monoclinic AlMn5 [No. 12], wavelength: 633, thickness: 10; r²SCAN; mean absorption cross section per unit volume of a small sphere in water at wavelengths from 400 to 700 nm: 17.7 μm² per μm³; mean absorption cross section per unit volume of a small sphere in water at wavelengths from 700 to 1350 nm: 6.6 μm² per μm³; average interband ε_2 from 800 to 2500 nm: 34.9
orthorhombic SnMgSr [No. 62]; r²SCAN; mean absorption cross section per unit volume of a small sphere in water at wavelengths from 400 to 700 nm: 10.3 μm² per μm³
ZrMo7 [P4/mmm], wavelength: 633, thickness: 10; GGA-PBEsol; mean absorption cross section per unit volume of a small sphere in water at wavelengths from 400 to 700 nm: 9.2 μm² per μm³; mean absorption cross section per unit volume of a small sphere in water at wavelengths from 700 to 1350 nm: 3.4 μm² per μm³; average interband ε_2 from 800 to 2500 nm: 44.1
hexagonal Mn3Ti2Ge [No. 194]; r²SCAN; mean absorption cross section per unit volume of a small sphere in water at wavelengths from 400 to 700 nm: 12.4 μm² per μm³